First-principles data

1. gas-phase electron-impact dissociative ionization H2NO + e⁻ → O⁺ + NH2 + 2e⁻: ωB97M-V//ωB97X-D3(BJ) (remark: not checked against measurements; unsure, as CCSD(T) disagrees) thermochemical threshold at 0 K 17.70 eV
2. gas-phase ion-pair process e⁻ + CH2SiH3 → SiH3⁺ + CH2⁻ + e⁻, parent molecule: silylmethyl radical: r²SCAN-D4//ωB97X-D3(BJ) (remark: not checked against measurements) thermochemical threshold at 0 K 11.77 eV
3. gas-phase dissociative electron attachment e⁻ + Pt(CO)2(CNMe) → Pt(CO)2 + CNMe⁻ (as loosely held pieces), CNMe: methyl isocyanide: ωB97M-V//ωB97X-D3(BJ) (remark: not checked against measurements) thermochemical threshold at 0 K 1.37 eV
4. the gas-phase dissociative ionization e⁻ + TeCl(SH) → Te(SH)⁺ + Cl + 2 e⁻: CCSD(T)//ωB97X-D3(BJ) (remark: not checked against measurements; a ground state's spin is unsure) thermochemical threshold at 0 K 11.07 eV
5. gas-phase electron–SnClI collision process yielding the SnCl⁺ fragment ion, a neutral I atom and 2 free electrons: r²SCAN-D4//ωB97X-D3(BJ) (remark: not checked against measurements) thermochemical threshold at 0 K 10.00 eV
6. the gas-phase dissociative electron attachment e⁻ + H3PO3 → HOPHO2⁻ + H, parent molecule: phosphonic acid: PBE0-D3(BJ)//ωB97X-D3(BJ) (remark: not checked against measurements) thermochemical threshold at 0 K 0.66 eV
7. gas-phase dissociative electron attachment e⁻ + SiHMe2 → SiHMe + CH3⁻: r²SCAN-D4//ωB97X-D3(BJ) (remark: not checked against measurements) thermochemical threshold at 0 K 3.00 eV
8. gas-phase dissociative electron attachment e⁻ + Ir(C5Me5)(CO) → Ir(C5Me5)⁻ + CO: ωB97M-V//ωB97X-D3(BJ) (remark: not checked against measurements; far from the other functionals; a ground state's spin is unsure) thermochemical threshold at 0 K 1.89 eV
9. the gas-phase dissociative ionization e⁻ + ZnCl2(C2H4) → ZnCl(C2H4) + Cl⁺ + 2 e⁻: B2GP-PLYP-D3(BJ)//ωB97X-D3(BJ) (remark: not checked against measurements) thermochemical threshold at 0 K 17.08 eV
10. the gas-phase dissociative ionization e⁻ + Al(SiMe3)Cl → AlCl⁺ + SiMe3 + 2 e⁻: CCSD(T)//ωB97X-D3(BJ) (remark: not checked against measurements) thermochemical threshold at 0 K 10.30 eV
11. gas-phase ion-pair formation e⁻ + Ru(C6H6)(cod) → Ru(cod)⁻ + C6H6⁺ + e⁻, cod: 1,5-cyclooctadiene: B2GP-PLYP-D3(BJ)//ωB97X-D3(BJ) (remark: not checked against measurements) thermochemical threshold at 0 K 11.87 eV
12. Cl⁻ + WHCl⁺ ion-pair channel of gas-phase WHCl2 under electron impact: CCSD(T)//ωB97X-D3(BJ) (remark: not checked against measurements) thermochemical threshold at 0 K 9.13 eV
13. the gas-phase dissociative ionization e⁻ + ZrCp(NMe2)3 → Zr(NMe2)3 + Cp⁺ + 2 e⁻: PBE0-D3(BJ)//ωB97X-D3(BJ) (remark: not checked against measurements) thermochemical threshold at 0 K 12.25 eV
14. gas-phase DEA reaction CrO2F + e⁻ → CrO2 + F⁻: CCSD(T)//ωB97X-D3(BJ) (remark: not checked against measurements; some of this molecule's thresholds have a large triples correction; spin-contaminated) thermochemical threshold at 0 K 1.69 eV
15. the gas-phase ion-pair formation e⁻ + La(SH) → La⁺ + SH⁻ + e⁻: r²SCAN-D4//ωB97X-D3(BJ) (remark: not checked against measurements; an atom's spin-orbit lowering may be too small) thermochemical threshold at 0 K 7.10 eV
16. the gas-phase dissociative electron attachment e⁻ + InMe(OSiH3) → InMe⁻ + SiH3O: r²SCAN-D4//ωB97X-D3(BJ) (remark: not checked against measurements) thermochemical threshold at 0 K 2.51 eV
17. the gas-phase dissociative ionization e⁻ + VO(NH2)3 → VO(NH2)2⁺ + NH2 + 2 e⁻: B2GP-PLYP-D3(BJ)//ωB97X-D3(BJ) (remark: not checked against measurements) thermochemical threshold at 0 K 10.73 eV
18. the gas-phase dissociative electron attachment e⁻ + TaHF2 → TaHF⁻ + F: B2GP-PLYP-D3(BJ)//ωB97X-D3(BJ) (remark: not checked against measurements; a ground state's spin is unsure; spin-contaminated) thermochemical threshold at 0 K 5.90 eV
19. gas-phase electron–ZrHCl3 collision process yielding the ZrCl3⁺ fragment ion, a neutral H atom and 2 free electrons: B2GP-PLYP-D3(BJ)//ωB97X-D3(BJ) (remark: not checked against measurements) thermochemical threshold at 0 K 10.68 eV
20. the gas-phase dissociative electron attachment e⁻ + nPrCHO → CH3CH2CHCHO⁻ + H, parent molecule: butanal: r²SCAN-D4//ωB97X-D3(BJ) (remark: not checked against measurements) thermochemical threshold at 0 K 2.02 eV
21. gas-phase dissociative ionization e⁻ + SiF(OEt) → SiF + OEt⁺ (rearranged) + 2 e⁻: r²SCAN-D4//ωB97X-D3(BJ) (remark: not checked against measurements) thermochemical threshold at 0 K 11.16 eV
22. H⁻ + WH4⁺ ion-pair channel of gas-phase WH5 under electron impact: ωB97M-V//ωB97X-D3(BJ) (remark: not checked against measurements) thermochemical threshold at 0 K 10.42 eV
23. the gas-phase dissociative ionization e⁻ + MoCl3(NMe2) → MoCl2(NMe2)⁺ + Cl + 2 e⁻: PBE0-D3(BJ)//ωB97X-D3(BJ) (remark: not checked against measurements) thermochemical threshold at 0 K 11.05 eV
24. gas-phase ion-pair formation e⁻ + GeEtCl2 → GeCl2⁻ + C2H5⁺ + e⁻: B2GP-PLYP-D3(BJ)//ωB97X-D3(BJ) (remark: not checked against measurements) thermochemical threshold at 0 K 7.84 eV